Calculated properties

crystal, space group, case, measured, functional, result
TaWCSi, C2/m, +2.4% biaxial strain in the (001) plane, -, PBEsol, V/N 13.3 Å3/atom
Ru, Fm-3m, -, "Ru (hcp, P63/mmc): shear modulus = 173 GPa (298 K, annealed), Young's modulus = 414 GPa (293 K, static)", PBE, density of states within about 0.2 eV of the Fermi energy 1.113 states/eV per atom; average Fermi velocity 6.628 10⁵ m/s; G_VRH 189.0 GPa; polycrystalline Young's modulus (Hill) 470.8 GPa; single-crystal elastic constant C11 475.0 GPa; single-crystal elastic constant C12 225.1 GPa
SiSe2, Pa-3, lattice parameters set to SiS2 values, -, PBE, density of states within about 0.4 eV of the Fermi energy 0.255 states/eV per atom
scandium yttrium aluminum nitride (Sc4YAlN6), C2, -, -, r²SCAN, heat of formation -1.90 eV per atom